{"formula": "VPd2Cu2", "sg": "C2/m, No. 12", "xc": "r2SCAN", "bulk modulus [GPa]": 166}
{"formula": "Gd3UO4Br4", "sg": "Amm2, No. 38", "xc": "r²SCAN+rVV10", "energy above hull [meV/atom]": 1, "cohesive energy [eV/atom]": 6.11, "density [g/cm³]": 7.49, "formation energy with spin-orbit coupling [eV/atom]": -3.079}
{"formula": "C24H34O2S2", "sg": "P-1, No. 2", "xc": "r²SCAN+rVV10", "volume [Å³ per atom]": 8.7}
{"formula": "AgAu4Zn2Si", "sg": "R-3m", "xc": "r2SCAN", "states at the Fermi level [per eV per atom]": 0.26}
{"formula": "CePdHg", "sg": "P-62m", "xc": "r2SCAN", "calculated band gap with spin-orbit coupling [eV]": 0.00}
{"formula": "Ba5H4S2", "sg": "R-3m, No. 166", "xc": "r²SCAN+rVV10", "magnetisation [T]": 0.075, "spin polarisation at Fermi level [%]": 100}
{"formula": "Ca2HgOsO6", "sg": "R3, No. 146", "xc": "r2SCAN", "distance to the next valence band of its spin [eV]": 0.03}
{"formula": "BiMoS", "sg": "C2/m, No. 12", "xc": "r²SCAN+rVV10", "states at the Fermi level [per eV per atom]": 0.25}
{"formula": "SrCuSi", "sg": "P63/mmc, No. 194", "xc": "r2SCAN", "formation energy [eV per atom]": -0.38}
{"formula": "LiCaAl3N4", "sg": "I41/a", "xc": "r2SCAN", "shear modulus [GPa]": 85.8, "Young's modulus [GPa]": 212, "Poisson ratio": 0.23, "density [g/cm³]": 3.07, "hydrostatic bulk modulus [GPa]": 133, "universal anisotropy index": 0.37}
{"formula": "Mn3Pt4Al", "sg": "I4/mmm, No. 139", "xc": "r2SCAN", "states at the Fermi level per eV per atom of its element (Mn 3d)": 0.13, "states at the Fermi level per eV per atom of its element (Pt 5d)": 0.10, "states at the Fermi level per eV per atom of its element (Al 3p)": 0.17}
{"formula": "La2GeSi", "sg": "Amm2", "xc": "r2SCAN", "electrons per atom (filled shells, Ge 4p)": 2.8, "band centre from the Fermi level (filled shells, Ge 4p) [eV]": -2.65, "electrons per atom (filled shells, Si 3p)": 2.7, "band centre from the Fermi level (filled shells, Si 3p) [eV]": -2.54}